Simulation summary

compound  case  functional  remark  result
a-InGaZnO₄ (cooling rate 270 K/ps)  Zn atom (bonded to 3 O; to 4 O without the defect; 1.65 Å from the defect) at an O vacancy (charge 0; the missing O was bonded to 2 In and 2 Zn; nearest metals Zn at 1.7 Å, In at 1.9 Å, In at 2.1 Å, Zn at 2.6 Å and Zn at 3.2 Å)  HSE06 on r²SCAN geometries  such values missed their lab check; a learned potential made the glass  nuclear quadrupole coupling constant C_Q of ⁶⁷Zn 6.2 MHz
a-In–Ga–Zn–O with cation ratio In:Ga:Zn = 2:1:1  Zn atom (bonded to 4 O; 3.53 Å from the defect) at interstitial H (charge -1; as a hydroxyl; nearest metals Zn at 2.4 Å, Zn at 2.5 Å, In at 2.6 Å, In at 2.8 Å and In at 3.0 Å)  HSE06 on r²SCAN geometries  such values missed their lab check; a learned potential made the glass; metals trap two of the electrons, and in HSE06 such forms are almost never as stable as charge +1  nuclear quadrupole coupling constant C_Q of ⁶⁷Zn -14.0 MHz
amorphous Ga-Zn-O with Ga:Zn = 1:5  Zn atom (bonded to 4 O; 2.79 Å from the defect) at interstitial H (charge -1; as H on metal; nearest metals Zn at 1.6 Å, Zn at 2.7 Å, Zn at 2.8 Å, Zn at 3.0 Å and Zn at 3.2 Å)  HSE06 on r²SCAN geometries  such values missed their lab check; a learned potential made the glass; usually not the lowest form at this charge; includes a lasting rearrangement of the glass  nuclear quadrupole coupling constant C_Q of ⁶⁷Zn 18.7 MHz
a-In–Ga–Zn–O with cation ratio In:Ga:Zn = 3:2:1  Zn atom (bonded to 4 O; 3.85 Å from the defect) at an O vacancy (charge 0; the missing O was bonded to 2 In and 2 Ga; nearest metals In at 2.1 Å, In at 2.1 Å, Ga at 2.1 Å, Ga at 2.4 Å and In at 3.5 Å)  DFT-r2SCAN  such values missed their lab check; a learned potential made the glass  nuclear quadrupole coupling constant C_Q of ⁶⁷Zn 20.4 MHz; η (EFG) 0.59
amorphous In-Zn-O with In:Zn = 1:3  Zn atom (bonded to 5 O; 3.75 Å from the defect) at an O vacancy holding one H (charge -1; as H on metal; the missing O was bonded to 1 In and 3 Zn; nearest metals In at 1.4 Å, Zn at 1.8 Å, Zn at 2.1 Å, Zn at 2.7 Å and Zn at 3.3 Å)  HSE06 on r²SCAN geometries  such values missed their lab check; a learned potential made the glass; it may ionize in a larger cell; metals trap two of the electrons, and in HSE06 such forms are almost never as stable as charge +1  nuclear quadrupole coupling constant C_Q of ⁶⁷Zn -12.9 MHz
amorphous In-Ga-Zn oxide (In:Ga:Zn = 3:1:2)  Zn atom (bonded to 4 O at 1.91 to 2.21 Å), defect-free, quenched sample 1  HSE06 on r²SCAN geometries  such values missed their lab check; a learned potential made the glass  nuclear quadrupole coupling constant C_Q of ⁶⁷Zn -18.2 MHz
amorphous In-Ga-Zn oxide (In:Ga:Zn = 1:1:2)  Zn atom (bonded to 4 O; 2.96 Å from the defect) at an O vacancy holding one H (charge -1; as H on metal; the missing O was bonded to 2 In and 2 Zn; nearest metals In at 1.7 Å, Zn at 1.9 Å, Zn at 2.0 Å, Zn at 2.6 Å and Zn at 3.3 Å)  HSE06 on r²SCAN geometries  such values missed their lab check; a learned potential made the glass; it may ionize in a larger cell; metals trap two of the electrons, and in HSE06 such forms are almost never as stable as charge +1; includes a lasting rearrangement of the glass  nuclear quadrupole coupling constant C_Q of ⁶⁷Zn 20.1 MHz
a-In–Ga–Zn–O with cation ratio In:Ga:Zn = 1:3:6  Zn atom (bonded to 4 O at 1.94 to 2.02 Å) (the lower in coupling of 2 such), pristine structure from quench run 3  LAK on r²SCAN geometries  such values missed their lab check; a learned potential made the glass  nuclear quadrupole coupling constant C_Q of ⁶⁷Zn -17.7 MHz
amorphous In-Zn oxide (In:Zn = 1:1)  Zn atom (bonded to 4 O; 2.59 Å from the defect) at interstitial H (charge -1; as a hydroxyl; nearest metals Zn at 2.4 Å, Zn at 2.6 Å, Zn at 2.7 Å, Zn at 2.7 Å and Zn at 2.9 Å)  HSE06 on r²SCAN geometries  such values missed their lab check; a learned potential made the glass; it may ionize in a larger cell; metals trap two of the electrons, and in HSE06 such forms are almost never as stable as charge +1; includes a lasting rearrangement of the glass  nuclear quadrupole coupling constant C_Q of ⁶⁷Zn 27.8 MHz
a-In–Ga–Zn–O with cation ratio In:Ga:Zn = 2:2:1  Zn atom (bonded to 5 O; 3.27 Å from the defect) at interstitial H (charge -1; as a hydroxyl; nearest metals Zn at 2.5 Å, In at 2.7 Å, Zn at 2.7 Å, In at 3.0 Å and Ga at 3.1 Å)  DFT-r2SCAN  such values missed their lab check; a learned potential made the glass; metals trap two of the electrons, and in HSE06 such forms are almost never as stable as charge +1; the sign means little, as η is near 1  nuclear quadrupole coupling constant C_Q of ⁶⁷Zn 18.6 MHz; η (EFG) 0.90
amorphous In-Zn oxide (In:Zn = 1:2)  Zn atom (bonded to 4 O; 3.43 Å from the defect) at interstitial H (charge -1; as a hydroxyl; nearest metals Zn at 2.5 Å, Zn at 2.5 Å, Zn at 2.6 Å, Zn at 2.6 Å and In at 2.7 Å)  HSE06 on r²SCAN geometries  such values missed their lab check; a learned potential made the glass; it may ionize in a larger cell; metals trap two of the electrons, and in HSE06 such forms are almost never as stable as charge +1  nuclear quadrupole coupling constant C_Q of ⁶⁷Zn 31.7 MHz
a-In–Ga–Zn–O with cation ratio In:Ga:Zn = 2:1:2  Zn atom (bonded to 4 O; 3.69 Å from the defect) at an O vacancy holding one H (charge +1; as H on metal; the missing O was bonded to 2 Ga and 1 Zn; nearest metals Ga at 1.8 Å, Zn at 2.1 Å, Ga at 2.3 Å, Zn at 2.9 Å and In at 3.2 Å)  LAK on r²SCAN geometries  such values missed their lab check; a learned potential made the glass  nuclear quadrupole coupling constant C_Q of ⁶⁷Zn -21.2 MHz
a-In–Ga–Zn–O with cation ratio In:Ga:Zn = 1:1:4  Zn atom (neighbours O at 1.92, 2.01 and 2.01 Å; H at 1.66 Å; nearest metal Zn at 2.57 Å; 1.66 Å from the defect) at interstitial H (charge -1; as H on metal; nearest metals Zn at 1.7 Å, Zn at 1.8 Å, Zn at 2.4 Å, Zn at 2.6 Å and Zn at 2.6 Å)  HSE06 on r²SCAN geometries  such values missed their lab check; a learned potential made the glass; usually not the lowest form at this charge  nuclear quadrupole coupling constant C_Q of ⁶⁷Zn -20.7 MHz; η (EFG) 0.31
a-In–Ga–Zn–O with cation ratio In:Ga:Zn = 5:1:6  Zn atom (bonded to 4 O at 1.91 to 2.09 Å), pristine structure from quench run 4  HSE06 on r²SCAN geometries  such values missed their lab check; a learned potential made the glass  nuclear quadrupole coupling constant C_Q of ⁶⁷Zn 22.0 MHz